Computed values

r²SCAN predicts that an ordered alloy formed by replacing 1 out of every 16 Cu atoms with Mo in Cu (copper) (space group Fm-3m, #225) (neutral Cu15Mo cell with Im-3m symmetry, [110] tension, lateral contraction and shears free to relax) (remark: run without spin, though a magnetic state lies lower at the highest stress) has a distance between the Cu-Cu neighbours that the load stretches most (at 7.5% tensile strain) of 2.763 Å, a distance between the Cu-Cu neighbours that the load stretches most (at 8.1% tensile strain) of 2.783 Å, a distance between the Cu-Cu neighbours that the load stretches most (at 8.8% tensile strain) of 2.802 Å and a distance between the Cu-Cu neighbours that the load stretches most (at 10% tensile strain) of 2.840 Å.